GW (G₀W₀@PBEsol) gives AlGaBeTe4 (I-4) a calculated direct band gap of 2.432 eV.

PBEsol predicts that Mo3TaW2 (Cmm2) has a formation enthalpy of -0.05 eV per atom.

PET-OMat-S (machine-learned potential) predicts that Ni2V3 (I4/mmm) has a volume of 12.2 Å^3/atom.

PBEsol gives Al7P2As3Sb2 (R3m) (+1.5% biaxial strain in the (10-10) plane) a lowest zone-center optical phonon frequency (negative if imaginary) of 35.10 cm⁻¹.